Computed values

LAK on r2SCAN geometries run on a-InGaZnO4 (low density, 5.24 g/cc), O atom (bonded to 3 In; 3.59 Å from the defect) at an O vacancy holding two H (charge +2; as one H on metal and a hydroxyl; the missing O was bonded to 2 Ga and 1 Zn; nearest metals Ga at 1.8 Å, Zn at 2.0 Å, Ga at 2.7 Å, Zn at 3.1 Å and Zn at 3.6 Å) (remark: such values missed their lab check; a learned potential made the glass) finished: C_Q(¹⁷O) = 5.07 MHz